PBEsol predicts that the band of the bend of CH bonded to two C and O (mixed with the umbrella of CH3 bonded to C; 3 modes per cell) at the reacting site after the step O-SiMe3* + [AlMe2(OiPr)]2 → O-Al2Me3(OiPr)2* + SiMe4 (earlier: SiMe3(NMe2) binds at O-H and loses NMe2 as HNMe2) on α-cristobalite SiO2(101) with a single-silanol density of 4.9 nm⁻² (in-plane cell area of 1.6 nm²) (remark: not checked against measurements; the product may have lower forms) has an infrared intensity (per cell, field normal to the surface) of 2.2 km/mol.